Calculated properties

- Mg₃ZnS₃Se (space group R3m, No. 160): MVS theoretical smallest direct gap 3.367 eV
- Ba₄SbP (space group P4/mmm, No. 123), in the Ba₄AsP lattice: DFT (PBEsol) theoretical E_gap 0.00 eV
- RhScSe (space group F-43m, No. 216): r2SCAN0 mean atomic volume 18.1 A^3/atom
- Ba₄P₂O (space group Cmce, No. 64), biaxial ε_∥ = +0.5%, (001) plane: DFT (PBEsol) (remark: doubtful) orientationally averaged electronic relative permittivity ε_r,∞ 8.452, directionally averaged long-wavelength refractive index 2.907